Computed values

| Formula | Symmetry | System | Theory | Result |
|---|---|---|---|---|
| Co | Fm-3m, cubic | +0.75% [111] uniaxial strain | MACE-MPA-0 (machine-learned potential) | energy relative to the unstrained structure 0.665 meV atom⁻¹; tension-positive uniaxial stress 2.590 GPa |
| Zr3GeO8 | I-42m, tetragonal | +0.8% biaxial strain parallel to (001) | DFT (PBE) | energy relative to the unstrained structure 1.799 meV atom⁻¹; ⟨σ∥⟩ (tension positive) 3.511 GPa |
| Si2As3PO14 | P1, triclinic | -1% biaxial strain parallel to (001) | PET-OMAD-S (machine-learned potential) | energy relative to the unstrained structure 1.993 meV atom⁻¹; ⟨σ∥⟩ (tension positive) -3.043 GPa |
| InGa2Al2Sb5 | R3m | +5.4% shear strain between [11-20] and [1-100] | PET-OMat-S (machine-learned potential) | energy relative to the unstrained structure 7.712 meV atom⁻¹; σ_shear 1.464 GPa |